compound & symmetry & case & method & remark & result \\
\hline
LaNiRuGe2(100) & I-4m2, no. 119 & 6.1 Å film & HSE06 & - & DOS within ~0.2 eV of EF 0.340 states/eV per atom \\
RbKN4 & C2/m & - & HSE06 & - & DOS within ~0.2 eV of EF 0.462 states/eV per atom \\
Pd5Au2Zn2(010) & C2/m, no. 12 & 4.0 Å film & SG4 & - & DOS within ~0.2 eV of EF 0.588 states/eV per atom \\
V9W(010) & P21/m, no. 11 & 6.3 Å film & WC & - & DOS within ~0.2 eV of EF 1.524 states/eV per atom \\
CaCu2Al2(100) & P4/nmm, no. 129 & 4.1 Å film & HSE06 & doubtful & DOS within ~0.2 eV of EF 0.368 states/eV per atom \\
Pu & Fddd & (010) surface, 9.7 Å film & r2SCAN+SOC & - & DOS within ~0.2 eV of EF 2.312 states/eV per atom \\
Nb2RhS6 & C2/m, no. 12 & isolated sheet, 2 layers & WC & - & DOS within ~0.2 eV of EF 0.318 states/eV per atom \\
Ta3Mo(100) & I4/mmm, no. 139 & 9.2 Å film & HSE06 & - & DOS within ~0.2 eV of EF 0.781 states/eV per atom \\
TiPdAl(10-10) & P63/mmc, no. 194 & 15.4 Å film & HSE06 & - & DOS within ~0.2 eV of EF 0.596 states/eV per atom \\
Sc3ZnN & Cmcm & - & HSE06 & - & DOS within ~0.2 eV of EF 0.605 states/eV per atom \\
Sc4Ag2InAl & R-3m, no. 166 & - & PBEsol & - & DOS within ~0.2 eV of EF 0.866 states/eV per atom; shear modulus (VRH average) 34.92 GPa; Young's modulus E in the Hill approximation 92.15 GPa; C11 150.7 GPa; C12 59.36 GPa; C13 46.15 GPa \\
NbInS2 & - & (11-20)-oriented slab, about 8 Å thick, with Ta for the outermost Nb & PBEsol & doubtful & DOS within ~0.2 eV of EF 0.572 states/eV per atom \\
TiMoAlC & P63mc, no. 186 & - & r2SCAN+SOC & - & DOS within ~0.2 eV of EF 0.437 states/eV per atom \\
BaHfP2 & R-3m & (11-20) surface, 9.7 Å film & r2SCAN & - & DOS within ~0.2 eV of EF 0.140 states/eV per atom \\
ZrSnS2Te2 & Pm, no. 6 & isolated sheet, 1 layer & rVV10 & - & DOS within ~0.2 eV of EF 0.288 states/eV per atom \\
CuAuSn & F-43m & (110) surface, 10.7 Å film & HSEsol & doubtful & DOS within ~0.2 eV of EF 0.332 states/eV per atom \\
BaMgAuAg(11-20) & R3m, no. 160 & 9.5 Å film & PBEsol & - & DOS within ~0.2 eV of EF 0.540 states/eV per atom \\
Pd8AuIn2 & Immm & (001) surface, 6.0 Å film & HSE06 & - & DOS within ~0.2 eV of EF 0.383 states/eV per atom \\
TaRh3(10-10) & P63/mmc, no. 194 & 9.5 Å film & PBEsol & doubtful & DOS within ~0.2 eV of EF 0.797 states/eV per atom \\
TiMn2S6 & C2/m, no. 12 & - & TM & - & DOS within ~0.2 eV of EF 0.119 states/eV per atom; spin polarization around the Fermi energy -16.31 %; maximum site-projected spin moment 2.871 μB \\
Ti2TaNb8 & - & (001) film, about 12 Å thick (on the ordered crystal's own axes) & BEEF-vdW & - & DOS within ~0.2 eV of EF 1.489 states/eV per atom \\
CaNi4Sn2 & I4/mcm & (101) surface, 5.4 Å film & HSE06 & - & DOS within ~0.2 eV of EF 0.366 states/eV per atom \\
Ni3Cu(11-20) & R-3m, no. 166 & 4.9 Å film & BEEF-vdW & - & DOS within ~0.2 eV of EF 1.623 states/eV per atom; spin polarization around the Fermi energy -78.93 %; maximum site-projected spin moment 0.713 μB \\
SrNi4P2(001) & P42/mnm, no. 136 & 8.7 Å film & HSE06 & - & DOS within ~0.2 eV of EF 0.497 states/eV per atom \\